DFT results

Q: What does r2SCAN+rVV10 give for a surface O atom (bonded to H and Si, and to Hf of the adsorbate; level with the adsorbate-free surface's top heavy atom) beside the adsorbed product of the step O-Hf(NEtMe)3* + MeOH → O-Hf(NEtMe)2(OMe)* + HNEtMe (earlier: Hf(NEtMe)4 binds at O-H and loses NEtMe as HNEtMe) on hydroxylated α-cristobalite SiO$_{2}$(101) (single silanols, 4.9 OH/nm²) (surface coverage 0.61 nm⁻²) (remark: the product may have lower forms)?
A: The r(O-H) is 0.97 Å, the r(O-Si) is 1.65 Å and the surface–adsorbate O–Hf bond length is 2.56 Å.

Q: What does r2SCAN+rVV10 give for an O atom (bonded to H and C, and to Hf of the surface) of intact adsorbed acetic acid on bare monoclinic HfO2(-111) (coverage 0.76 per nm²) (remark: at best metastable, as a reacted form is lower)?
A: The r(O-H) is 0.96 Å, the r(O-C) is 1.55 Å, the adsorbate–surface O–Hf bond length is 2.26 Å and the vertical distance above the highest heavy atom of the adsorbate-free surface is 1.2 Å.

Q: What does r2SCAN+rVV10 give for an O atom (bonded to H and C) of intact adsorbed CF3COOH on hydroxylated α-Al$_{2}$O$_{3}$(0001) surface with 15.3 bridging OH groups per nm² (surface coverage 0.73 nm⁻²) (remark: partly dissociated, with a bond stretched by over 18%)?
A: The r(O-H) is 1.19 Å, the r(O-C) is 1.28 Å and the vertical distance above the highest heavy atom of the adsorbate-free surface is 2.3 Å.

Task: estimate the r2SCAN+rVV10 result for a surface O atom (bonded to H and In, and to Al of the adsorbate; donating an H bond to O; 0.2 Å above the adsorbate-free surface's top heavy atom) beside reacted AlMe3 (split into C2H6Al (on O) and CH3 (on Ga)) on a-InGaZnO$_{4}$ with OH coverage of 6.9 nm⁻² (surface coverage 0.86 nm⁻²) (remark: one small patch, and a learned potential made the glass; the surface is metastable, as it has a lower form; other products may be lower).
Answer: r(O-H) 0.97 Å, r(O-In) 2.14 Å, surface–adsorbate O–Al bond length 1.86 Å and H···acceptor distance of the hydrogen bond donated to O 2.24 Å